Simulation summary

We ran r2SCAN+rVV10 on a free-standing (001) film of 4 cation layers cut from monoclinic (P21/c) HfO2 (in-plane lattice relaxed, with areas as cut, bare) (remark: not checked against measurements; the film left that phase as it relaxed, and what it became depends on the search) and found that its surface excess energy per unit area relative to the parent crystal, averaged over both sides is 1.402 J/m^2, its excess energy over the monoclinic bulk crystal (space group P21/c) is 576.6 meV per cation and its magnitude of the vacuum-level offset between the two faces is 0.00 eV. When Sn_Zn-H complex near the a-Al₂O₃/a-InGaZn₄O₇ interface (within non-crystalline InGaZn₄O₇, 6.8 Å from interface no. 1) is calculated with r2SCAN (remark: one site in one model; shallow levels aren't counted), the charge state stable throughout the band gap of amorphous InGaZn₄O₇ is 3 e.